Computed values

Al replacing Cu at the metastable configuration of the θ-CuAl2 Σ5 (310)[001] symmetric tilt GB, substituting on the most compressed Cu site, one antisite atom per 0.91 nm² by DFT-r2SCAN (remark: not checked against measurements) => segregation energy from a substitutional site in bulk CuAl2 (negative if bound) -0.03 eV